Computed values

DFT-r2SCAN run on MgInAlO₄ (#160) (remark: without LO-TO splitting) finished: maximum zone-center phonon frequency (no LO-TO splitting) = 724 cm⁻¹